Relaxed structures from a DFT study of N on O's site near the interface of amorphous Al2O3 on amorphous InGaZnO4

They can include metastable forms and reference structures, such as a clean host or a free molecule. Learned potentials proposed many of the starting structures, and made any amorphous part.

A periodic cell (Al104Ga40In40NO315Zn40, charge +2, net moment 1 μB), relaxed in HSE06:
540
Lattice="11 11 0 -11 11 0 0 0 25.6374" pbc="T T T"
O -3.372 9.445 0.146
O 7.587 9.461 0.205
O 0.212 9.97 0.153
O 0.316 20.931 0.226
Ga -2.611 3.788 0.308
Ga -2.062 14.184 0.347
In 2.695 15.085 0.439
In 2.584 3.937 0.507
O 5.608 7.244 0.463
O -5.23 7.23 0.693
Zn -7.388 11.578 0.719
Zn 3.436 11.682 0.663
Zn 6.945 11.192 0.765
Zn -4.104 11.035 0.926
Ga -5.335 16.335 0.932
In 3.561 7.596 1.018
O -1.854 15.947 0.987
In -1.574 20.032 0.959
Ga -5.247 5.364 1.138
O -1.981 5.361 1.089
In -7.357 7.598 1.102
O 1.403 7.762 1.052
In -1.575 9.056 1.06
In 0.003 17.112 1.088
O 3.821 5.448 1.199
In 0.008 6.159 1.162
O -5.18 14.174 1.223
O 1.448 18.72 1.157
O 5.813 14.294 1.265
O 3.902 16.483 1.276
O -1.893 2.699 1.621
O -7.642 9.816 1.613
O 3.282 9.965 1.588
O 0.468 11.921 1.639
O 2.959 13.342 1.627
O 0.394 0.953 1.74
Zn 0.018 2.888 1.656
O -7.951 13.205 1.681
Zn 1.395 9.886 1.8
Zn 0.272 13.878 1.765
Zn -9.522 9.687 1.872
O -1.646 13.356 2.005
O 1.034 15.565 2.14
O 0.948 4.484 2.178
O 8.772 10.534 2.418
O -2.356 10.599 2.393
O 5.828 11.325 2.38
O -1.35 18.415 2.397
O -1.358 7.554 2.523
O -5.29 11.261 2.452
Ga -5.249 13.098 2.615
Ga 5.848 13.142 2.628
O -4.616 16.627 2.73
Zn -2.592 16.622 2.718
O -4.589 5.602 2.913
Ga -0.848 11.548 2.896
Zn -2.523 5.833 2.961
O 4.285 7.77 3.012
O -6.69 7.711 3.124
Ga 10.319 11.268 3.058
O 0.268 9.823 3.413
Zn -2.111 2.879 3.538
In 4.214 9.937 3.477
Ga -8.19 13.021 3.478
Ga 2.841 13.093 3.451
O 0.339 20.682 3.458
O 1.044 6.756 3.642
In -6.78 9.884 3.559
O 1.065 17.718 3.732
O 7.202 13.081 3.849
Zn -2.188 13.882 3.777
Ga -0.248 8.056 3.93
O -3.885 13.05 3.855
O -6.441 13.686 3.92
O 4.595 13.695 3.9
Zn -6 15.708 3.897
Ga -0.319 18.911 3.889
Ga 1.361 4.917 3.959
Zn 5.014 15.707 4.029
Ga 1.351 15.889 3.98
In 7.351 10.923 4.143
Zn 2.871 7.162 4.206
In 6 7.378 4.25
In -3.665 10.921 4.238
O -8.187 11.34 4.155
O 2.868 11.427 4.152
O 1.463 13.998 4.216
O -1.745 15.648 4.236
O -1.668 4.575 4.277
Zn 2.883 18.107 4.293
O -0.879 1.451 4.449
O 1.623 3.047 4.377
In -4.975 7.358 4.352
O 5.967 9.429 4.424
O 3.219 5.223 4.514
O -5.025 9.41 4.526
O -0.945 12.412 4.535
O 3.202 16.148 4.594
Zn 1.494 10.242 4.947
Zn -9.491 10.126 5.037
O -3.107 6.915 5.057
O -8.071 8.832 5.145
O 2.892 8.886 5.067
O -3.16 18.01 5.05
O 8.74 10.119 5.486
Ga -5.304 13.46 5.524
O -4.846 15.271 5.468
O -2.309 10.061 5.558
Ga 5.683 13.442 5.553
O 6.183 15.228 5.555
Zn 0.129 3.024 5.684
O -0.375 8.155 5.729
Zn 0.164 13.933 5.708
O -0.414 19.114 5.68
O 0.887 4.972 5.874
O 6.525 11.895 5.94
O 0.866 15.926 5.909
In -2.795 16.13 5.934
In -2.728 5.013 5.977
O -4.423 11.945 6.01
O -5.993 6.838 6.147
O 5.007 6.883 6.079
In 2.799 4.082 6.361
In -1.234 11.519 6.51
In 9.766 11.594 6.458
In 2.79 15.142 6.483
In -2.341 8.233 6.617
O -6.872 13.359 6.596
O 4.122 13.405 6.614
In -2.35 19.293 6.579
Zn 0.292 6.592 6.707
O -10.203 10.761 6.733
O 0.814 10.762 6.718
Zn 0.259 17.582 6.705
In 3.823 8.349 6.877
O -1.293 2.658 6.994
In -7.147 8.331 6.952
Zn -8.278 11.971 7.111
Zn 2.754 11.967 7.083
O -1.236 13.59 7.06
O 1.485 2.582 7.188
O 1.518 13.571 7.187
O -6.861 10.422 7.31
O 4.137 10.428 7.272
Zn -5.344 5.441 7.425
O -1.579 6.325 7.382
Zn -5.391 16.453 7.351
O -1.62 17.356 7.37
O 1.734 7.736 7.599
O 1.707 18.735 7.616
In -4.63 10.836 7.708
In 6.361 10.85 7.676
O -3.578 15.446 7.739
O -3.563 4.477 7.808
O -3.951 8.828 7.847
O 7.072 8.867 7.829
Ga 0.817 9.342 7.919
Ga 0.816 20.354 7.95
O 3.992 4.53 8.002
O 8.44 11.468 8.121
O 4.012 15.549 8.089
O -2.56 11.432 8.179
In -2.918 13.573 8.49
In 8.086 13.587 8.501
Ga -6.593 13.743 8.556
Ga 4.41 13.738 8.595
O -0.884 20.085 8.64
O -0.859 9.08 8.678
O -4.922 12.915 8.672
O 6.083 12.919 8.66
In 0.259 3.051 8.827
In 0.23 14.026 8.813
Zn -2.419 5.542 9.03
O 4.197 8.35 8.982
O -6.822 8.356 9.044
Zn -2.469 16.524 8.989
O -7.686 12.2 9.123
O 3.334 12.19 9.103
O 5.925 6.132 9.249
Ga 3.88 10.241 9.167
Ga -7.129 10.257 9.203
O -5.075 6.145 9.315
O 1.98 9.795 9.345
O -9.039 9.802 9.379
O -0.039 1.125 9.557
O -1.56 3.8 9.625
Zn 2.276 7.627 9.564
In 6.283 8.159 9.629
O -0.042 12.119 9.591
O -1.578 14.811 9.629
Zn 2.244 18.617 9.589
In -4.72 8.169 9.678
O -5.323 10.411 9.817
O 5.682 10.406 9.783
In 9.364 10.931 9.943
O 1.69 3.924 10.016
In -1.635 10.936 10.023
O 1.665 14.905 10.007
Zn 1.675 11.538 10.129
Ga -1.029 18.909 10.126
Ga -0.996 7.932 10.19
Zn -9.344 11.546 10.175
O -2.682 18.06 10.218
Ga 4.707 5.307 10.335
O -2.648 7.067 10.255
O 0.518 6.965 10.415
O 4.513 14.444 10.41
O -6.477 14.452 10.37
Ga 4.684 16.308 10.367
O 0.473 17.934 10.386
Zn 6.138 12.249 10.56
Zn -4.87 12.285 10.571
O -2.917 12.514 10.604
O 8.09 12.495 10.587
O 3.235 6.443 10.75
O 3.204 17.441 10.777
Ga 2.875 3.038 11.187
Ga 2.854 14.037 11.207
O -1.266 20.386 11.283
O -1.251 9.387 11.361
In 1.242 5.375 11.605
In 1.175 16.325 11.587
In -1.818 2.854 11.706
O 2.191 12.42 11.717
In -1.795 13.85 11.719
O -8.823 12.445 11.753
O 5.904 8.492 11.945
O 3.393 9.338 11.851
O -7.618 9.379 11.884
O -5.572 5.94 12.044
O 5.461 5.933 12.006
Zn -3.458 6.274 11.975
Ga -6.789 7.523 12.002
Ga 4.243 7.517 11.978
O -5.112 8.487 11.967
Zn -3.448 17.253 11.951
O -0.073 3.757 12.176
O -5.759 12.234 12.255
O 5.273 12.211 12.255
O -0.022 14.638 12.26
O -2.89 4.514 12.415
Zn -5.991 10.341 12.405
Zn 4.993 10.329 12.409
O -2.862 15.511 12.416
O 2.852 4.278 12.512
O 2.816 15.271 12.538
O -0.848 1.177 12.835
O -0.888 12.067 12.808
Ga 0.938 12.257 13.038
Ga 0.975 1.313 13.126
Ga -1.211 19.922 13.063
Ga -1.204 8.944 13.17
O -2.695 18.733 13.208
O -2.701 7.753 13.251
Ga 2.292 9.075 13.324
Zn 4.365 4.918 13.422
Ga -8.718 9.142 13.358
Zn 4.35 15.898 13.437
O 0.546 19.291 13.411
O 3.293 7.329 13.52
O 0.548 8.255 13.456
O 3.251 18.364 13.536
O 0.556 16.602 13.61
O 0.639 5.596 13.7
Ga 6.695 8.425 13.747
Ga 5.942 13.039 13.71
Ga -5.081 13.051 13.712
Ga -4.32 8.426 13.781
O -3.233 13.169 13.807
O 7.79 13.202 13.835
Al 0.003 4.004 13.921
O 1.555 10.731 13.875
O -9.5 10.767 13.971
O 5.862 14.839 14.047
O -5.12 14.86 14.043
Al 0.087 14.968 14.049
Al -3.245 4.063 14.081
O -4.76 10.174 14.09
O 6.26 10.168 14.077
Al -3.225 15.027 14.068
O 1.025 2.646 14.364
O 1.015 13.487 14.352
O 9.478 9.938 14.543
Al 0.664 17.97 14.606
Al 0.665 6.974 14.699
O -1.488 9.923 14.687
In -1.705 12.052 14.794
In 9.304 12.066 14.802
O -1.534 14.759 14.847
O -1.518 3.89 14.856
O -3.541 5.571 15.066
O -7.933 9.222 15.148
O 3.147 9.222 15.103
O -3.484 16.523 15.088
O -5.271 7.598 15.241
O 5.788 7.574 15.225
Al -7.377 7.497 15.34
Al 3.67 7.495 15.334
O 4.15 5.687 15.366
O -5.7 12.443 15.386
O 5.334 12.431 15.391
O 4.111 16.691 15.38
Al 1.972 10.437 15.593
O -0.786 18.225 15.554
O -0.771 7.225 15.669
Al -9.103 10.416 15.709
Al -4.828 10.925 15.68
Al 6.21 10.912 15.67
O 1.952 17.758 15.747
Al -5.182 5.676 15.843
O 2.007 6.769 15.779
Al -5.148 16.642 15.808
O 3.074 3.396 15.884
O 3.087 14.398 15.886
O 0.676 15.252 16.047
Al -1.177 19.954 15.962
Al 1.393 2.535 16.127
Al 2.504 5.056 16.14
Al -2.342 6.475 16.051
Al 1.441 13.507 16.087
Al 2.431 16.039 16.101
Al -2.317 17.475 16.054
Al -1.139 8.955 16.172
O -3.197 11.34 16.234
O 7.842 11.287 16.247
O 0.548 9.632 16.344
O -8.802 11.983 16.343
O 2.276 11.973 16.307
O -0.476 1.886 16.414
O 0.72 4.27 16.422
O -2.813 8.216 16.38
Al -6.408 13.74 16.437
Al 4.621 13.745 16.423
O -2.769 19.222 16.387
O 0.405 20.639 16.444
O -0.429 12.868 16.533
Al -1.154 3.577 16.684
Al -1.114 14.591 16.653
O -5.474 9.744 16.817
O 5.588 9.731 16.809
O -5.234 15.065 16.794
O 5.746 15.09 16.8
Al -4.49 8.197 16.931
Al 6.547 8.187 16.93
O -2.078 5.135 17.212
O 8.07 13.791 17.236
O -1.976 16.165 17.229
O -7.085 7.661 17.3
O 4.009 7.661 17.313
O -2.858 13.834 17.272
O -4.377 6.374 17.391
O -4.303 17.35 17.369
Al -3.708 4.308 17.621
Al -3.682 15.346 17.591
O -8.324 10.116 17.726
O 2.799 10.164 17.745
Al -6.831 9.304 17.842
Al 7.915 12.142 17.79
Al -3.1 12.174 17.777
O 2.627 5.229 17.909
Al 4.251 9.301 17.853
O -6.739 12.869 17.925
O 4.335 12.907 17.942
O 2.393 16.23 17.881
Al 1.059 9.561 18.035
O 1.535 2.535 18.131
Al 2.676 12.033 18.126
O 1.579 13.55 18.064
Al -8.408 12.014 18.166
Al 0.93 20.546 18.157
Al 2.716 17.873 18.35
Al 2.789 6.89 18.373
O -0.827 9.067 18.417
O -0.711 3.487 18.535
Al 1.142 4.326 18.481
O -0.583 14.571 18.51
O 1.406 7.948 18.588
Al -0.09 12.759 18.558
Al -0.096 1.811 18.745
O -4.27 8.477 18.72
O 6.791 8.464 18.724
O -4.505 11.544 18.671
O 6.517 11.511 18.716
O -1.67 11.808 18.746
O 1.315 18.882 18.665
O 0.113 5.746 18.837
O 0.877 11.161 18.797
O 9.34 11.841 18.783
Al 1.205 15.227 18.767
O -0.792 20.096 18.759
O -10.135 11.19 18.887
Al -3.781 6.766 19.137
Al -3.77 17.752 19.144
Al -1.528 5.037 19.207
Al -0.294 7.418 19.233
O -3.518 4.722 19.336
O -2.048 6.831 19.332
O -3.529 15.72 19.314
Al -1.55 15.995 19.269
O -2.015 17.773 19.35
Al -5.929 12.464 19.446
Al 5.143 12.49 19.485
O 0.231 16.681 19.519
Al -0.339 18.47 19.462
O -6.445 9.341 19.632
O 4.603 9.325 19.645
Al -1.508 10.262 19.58
Al 9.506 10.373 19.73
Al 6.426 9.92 19.824
Al -4.605 9.953 19.771
O -7.662 11.822 19.92
O 3.346 11.886 19.895
O 3.574 17.679 19.887
O 3.487 6.778 20.006
O 1.882 4.281 20.314
O 2.092 15.062 20.348
O -4.981 6.373 20.397
O 5.982 6.379 20.361
O 0.467 12.874 20.402
O -5.127 13.805 20.411
O 0.487 1.913 20.514
O -2.981 10.12 20.481
O 6.051 13.765 20.458
O 8.012 10.226 20.559
Al -6.116 7.738 20.708
Al 0.993 11.151 20.658
Al 4.906 7.751 20.806
Al -9.969 11.209 20.756
Al -4.892 15.621 20.762
Al 6.238 15.605 20.79
O -1.215 4.712 20.939
O -8.937 9.714 20.876
O 2.126 9.724 20.863
Al 3.783 10.458 20.875
O -5.405 11.328 20.904
O 0.129 7.444 20.962
O -0.512 10.274 20.991
Al -7.231 10.408 20.988
O 5.531 11.323 20.958
O -1.351 15.577 20.993
Al 3.079 16.392 20.985
Al 2.955 5.474 21.064
O 10.456 10.495 21.156
O -0.057 18.6 21.23
O -4.81 8.772 21.448
O 6.265 8.802 21.449
Al 1.355 3.044 21.456
Al 1.385 13.876 21.462
Al 0.143 16.625 21.548
O 4.393 4.642 21.742
Al 1.679 8.101 21.731
Al 6.712 12.634 21.75
Al -4.526 12.689 21.72
O 4.481 15.513 21.656
Al 1.705 19.133 21.748
Al 0.079 5.757 21.785
O 1.871 17.268 21.902
O -7.358 8.227 21.99
O 3.684 8.201 22.074
Al -3.376 9.502 22.084
Al -2.242 14.686 22.148
O 1.833 6.274 22.16
Al 7.65 9.62 22.182
O -2.777 12.991 22.179
O 8.305 13.384 22.249
O -3.803 15.523 22.155
O -3.792 4.807 22.34
Al -2.075 4.206 22.41
O 0.997 11.421 22.477
O 2.786 13.356 22.47
O -8.255 13.46 22.468
O 0.478 14.858 22.544
O 0.467 3.971 22.635
O -9.897 11.426 22.586
Al -0.378 10.134 22.774
O -7.083 10.92 22.797
O -1.906 8.962 22.89
O 3.802 10.774 22.944
Al 4.223 14.27 22.887
Al -0.367 21.392 22.913
O 7.182 11.186 23.009
Al -6.813 14.356 22.957
O -1.846 20.141 22.997
O -1.184 5.897 23.086
O -3.932 10.936 23.135
O 5.563 13.098 23.099
O -5.368 13.306 23.15
O 0.801 8.816 23.228
O -0.573 17.015 23.166
Al -8.453 11.896 23.346
Al 2.401 11.857 23.318
Al -0.822 18.711 23.305
O 0.721 19.795 23.308
O 6.248 6.719 23.417
O -5.953 6.438 23.637
Al -6.828 7.904 23.628
Al 3.92 8.994 23.575
Al -4.417 5.722 23.726
Al 5.497 11.233 23.724
Al -2.645 12.086 23.748
Al -1.7 7.407 23.758
Al -5.626 10.812 23.817
Al -3.59 16.23 23.774
Al 8.67 12.707 23.87
O -2.027 15.119 23.902
O -1.085 11.342 24.032
N -3.554 18.083 23.983
Al -0.174 15.409 24.066
O -1.655 3.535 24.222
O -3.402 7.124 24.169
O 5.499 9.426 24.191
O 10.035 11.593 24.204
Al 0.135 3.936 24.331
O -5.634 9.101 24.269
O 4.172 14.514 24.631
O -6.969 14.364 24.704
O 2.849 8.471 24.799
O 2.857 19.062 24.756
Al 1.012 8.473 25.011
O -8.789 11.555 24.999
O 1.955 11.922 24.966
O -4.55 15.511 25.025
O -4.281 4.592 25.135
Al 6.534 8.294 25.084
Al -5.211 13.709 25.1
Al 1.122 19.428 25.11
O 1.021 5.149 25.214
O -0.726 7.675 25.208
Al -4.407 8.191 25.166
O -3.294 12.939 25.178
O 7.495 12.978 25.198
Al 5.76 13.72 25.169
O 1.057 16.019 25.175
O -0.628 18.659 25.171
O -5.666 11.792 25.305
O 5.169 11.93 25.335
O -0.319 13.665 25.294
O 0.634 2.591 25.357
Al 0.207 11.836 25.399
Al 0.495 0.773 25.528
